Simulation summary

| crystal | space group | system | method | remark | result |
|---|---|---|---|---|---|
| tetragonal CaRuIrSi2 | I-4m2 | - | DFT-HSE06 | - | density of states within about 0.2 eV of the Fermi level 0.375 states/eV per atom |
| VO | P4/nmm | (001) surface, 4.5 Å film | DFT-r2SCAN | - | density of states within about 0.2 eV of the Fermi level 0.570 states/eV per atom; spin polarisation near the Fermi level 58.18 %; largest spin moment on one atom 2.081 μB |
| (100)-oriented tetragonal SrRuRhP2 surface | I-4m2 | film thickness 7.9 Å | DFT (LDA) | - | density of states within about 0.2 eV of the Fermi level 0.489 states/eV per atom |
| (010)-oriented monoclinic TiMo2NbC4 surface | C2/m | film thickness 7.7 Å | vdW-DF3-opt2 | - | density of states within about 0.2 eV of the Fermi level 0.601 states/eV per atom |
| (11-20)-oriented trigonal SrLaCu2Sb2 surface | P-3m1 | film thickness 6.6 Å | r2SCAN+SOC | - | density of states within about 0.2 eV of the Fermi level 0.452 states/eV per atom |
| (010)-oriented orthorhombic SrCa2Au surface | Pnma | film thickness 14.9 Å | DFT-HSE06 | - | density of states within about 0.2 eV of the Fermi level 0.665 states/eV per atom |
| (11-20)-oriented rhombohedral AuCrTe2 surface | R-3m | film thickness 7.9 Å | DFT-r2SCAN | - | density of states within about 0.2 eV of the Fermi level 0.117 states/eV per atom; spin polarisation near the Fermi level 57.28 %; largest spin moment on one atom 3.522 μB |
| (010)-oriented orthorhombic YHfNi2Al4 surface | Amm2 | film thickness 4.1 Å | DFT-HSE06 | - | density of states within about 0.2 eV of the Fermi level 0.591 states/eV per atom |
| LaPdGa2Si | Imm2 | (100) surface, 6.3 Å film | DFT-PBEsol | - | density of states within about 0.2 eV of the Fermi level 0.698 states/eV per atom |
| tetragonal Ti2W2CN | I-4m2 | - | DFT-PBEsol | - | density of states within about 0.2 eV of the Fermi level 0.709 states/eV per atom; shear modulus (Hill average) 98.69 GPa; Young's modulus (Hill average) 259.7 GPa; elastic constant C11 468.1 GPa; elastic constant C12 211.2 GPa; elastic constant C13 149.0 GPa |
| (110)-oriented tetragonal Ti4RhAg surface | P4/mmm | film thickness 4.2 Å | DFT-r2SCAN | - | density of states within about 0.2 eV of the Fermi level 1.528 states/eV per atom |
| (010)-oriented orthorhombic Y3C surface | Immm | film thickness 9.9 Å | DFT-r2SCAN | - | density of states within about 0.2 eV of the Fermi level 0.861 states/eV per atom |
| (001)-oriented cubic CaPtSi surface | P213 | film thickness 9.5 Å | DFT-r2SCAN | - | density of states within about 0.2 eV of the Fermi level 0.548 states/eV per atom |
| (100)-oriented monoclinic Sn5Se5S surface | C2/m | film thickness 6.1 Å | DFT-HSE06 | - | density of states within about 0.2 eV of the Fermi level 0.269 states/eV per atom |
| TiPd8 | I4/mmm | (001) surface, 7.7 Å film | BLYP | - | density of states within about 0.2 eV of the Fermi level 0.911 states/eV per atom |
| (100)-oriented tetragonal ScNbSi surface | P4/nmm | film thickness 5.8 Å | r2SCAN+rVV10 | doubtful | density of states within about 0.2 eV of the Fermi level 1.137 states/eV per atom |